- Mg1 Te2 Zn1 in I-42d, No. 122, (110) in-plane biaxial strain of +1%: DFT-r2SCAN lowest optical-branch frequency at the BZ center (negative for an imaginary mode) 58.26 cm^-1
- L12 NbRu<sub>3</sub>, -1% strain applied along the [001] axis: DFT-HSE06 lowest optical-branch frequency at the BZ center (negative for an imaginary mode) 132.1 cm^-1
- BaBi2Al2O7 in R32, +1.5% biaxial strain in the (0001) plane: MACE-MPA-0 (machine-learned potential) lowest optical-branch frequency at the BZ center (negative for an imaginary mode) -43.87 cm^-1
- Ag5 Mg1 Sr1 in I-4m2, No. 119: DFT-r2SCAN lowest optical-branch frequency at the BZ center (negative for an imaginary mode) 64.96 cm^-1
- Nb1 O4 Sb1 in Cmc2<sub>1</sub>, No. 36, (001) in-plane biaxial strain of +1.6%: DFT-r2SCAN lowest optical-branch frequency at the BZ center (negative for an imaginary mode) 49.63 cm^-1
- Nb3 Rh1 in Pm-3n, No. 223, (111) in-plane biaxial strain of +2%: DFT-r2SCAN lowest optical-branch frequency at the BZ center (negative for an imaginary mode) 102.9 cm^-1
- Br2 Cl2 Rb2 Zn1 in I4/mmm, No. 139: DFT (LDA) lowest optical-branch frequency at the BZ center (negative for an imaginary mode) 53.56 cm^-1
- Ag1 Au2 Ba1 Zn2 in P-3m1, No. 164: MACE-MPA-0 (machine-learned potential) lowest optical-branch frequency at the BZ center (negative for an imaginary mode) 46.76 cm^-1
- Rh1 Sb1 V1 in F-43m, No. 216, P = 2.5 GPa: DFT-HSE06 (remark: doubtful: the cells may be in different spin or electronic states, so their differences needn't come from the stated change) lowest optical-branch frequency at the BZ center (negative for an imaginary mode) 193.4 cm^-1
- ilmenite lithium metaniobate, (0001) in-plane biaxial strain of +1%: DFT-r2SCAN lowest optical-branch frequency at the BZ center (negative for an imaginary mode) 171.8 cm^-1, direction-averaged optical dielectric constant 4.144, n<sub>∞</sub> (orientational average) 2.036, optical anisotropy Δn (n<sub>e</sub> − n<sub>o</sub>) -0.394; vs measured: unstrained LiNbO3 (R3c): electronic permittivity 4.5 (single crystal, at 1060 nm, square of refractive index at 1.06 um), refractive index 2.31, size of the birefringence 0.086 (single crystal, at 633 nm)
- F6 Hg1 Mg1 Na2 in R3, No. 146, -1% strain applied along the [1-100] axis: DFT-r2SCAN lowest optical-branch frequency at the BZ center (negative for an imaginary mode) 104.7 cm^-1, direction-averaged optical dielectric constant 2.213, n<sub>∞</sub> (orientational average) 1.488
- As3 Ga1 In4 Sb2 in R3m, No. 160, (11-20) in-plane biaxial strain of +1.5%: SOGGA lowest optical-branch frequency at the BZ center (negative for an imaginary mode) 26.50 cm^-1
- C4 Hf1 W1 Zr2 in Pmmm, No. 47: DFT-PBEsol lowest optical-branch frequency at the BZ center (negative for an imaginary mode) 91.67 cm^-1
- V2AlC MAX phase in P63/mmc, +3% uniaxial strain along [1-100]: DFT-HSE06 lowest optical-branch frequency at the BZ center (negative for an imaginary mode) 114.4 cm^-1
- Mg1 Se4 Zn3 in P-43m, No. 215: DFT-PBEsol (remark: doubtful: two programs disagree under PBEsol) lowest optical-branch frequency at the BZ center (negative for an imaginary mode) 67.88 cm^-1
- diindium pentatelluride (In<sub>2</sub>Te<sub>5</sub>) in I4/m, No. 87, (001) in-plane biaxial strain of -1.5%: HSE12s lowest optical-branch frequency at the BZ center (negative for an imaginary mode) 45.83 cm^-1
- K2PdSe2 in Cmc21: SevenNet-0 (machine-learned potential) lowest optical-branch frequency at the BZ center (negative for an imaginary mode) 24.20 cm^-1
- Al2 Be1 Se1 Te3 in P1, No. 1, +3% [100] uniaxial strain, lateral dimensions fixed: DFT-PBEsol lowest optical-branch frequency at the BZ center (negative for an imaginary mode) 72.44 cm^-1, direction-averaged optical dielectric constant 7.841, n<sub>∞</sub> (orientational average) 2.800
- potassium silyl (KSiH<sub>3</sub>) in P2<sub>1</sub>/m, No. 11: DFT-PBEsol lowest optical-branch frequency at the BZ center (negative for an imaginary mode) 71.41 cm^-1, direction-averaged optical dielectric constant 4.343, n<sub>∞</sub> (orientational average) 2.084
- Hg1 Mg1 Se3 Zn1 in P3m1, No. 156, (11-20) in-plane biaxial strain of -1%: DFT-HSE06 lowest optical-branch frequency at the BZ center (negative for an imaginary mode) 30.53 cm^-1
- Ba1 Li1 P1 in P4/nmm, No. 129: DFT-PBEsol lowest optical-branch frequency at the BZ center (negative for an imaginary mode) 73.16 cm^-1
- Ag2 Cs2 Te4 Ti1 in C222, No. 21: MACE-MPA-0 (machine-learned potential) lowest optical-branch frequency at the BZ center (negative for an imaginary mode) 24.49 cm^-1
- F1 Na2 Sb1 Sr1 in P4/mmm, No. 123: PET-MAD-S 1.6 (machine-learned potential) lowest optical-branch frequency at the BZ center (negative for an imaginary mode) 83.21 cm^-1
- TiCu2 in P6/mmm: DFT-PBEsol lowest optical-branch frequency at the BZ center (negative for an imaginary mode) 80.67 cm^-1, ab-plane electron-phonon resistivity at 300 K 28.27 μΩ-cm, ρ<sub>c</sub> (phonon-limited, 300 K) 16.07 μΩ-cm, EPC constant λ 0.516, conduction-electron mean free path at 300 K 4.241 nm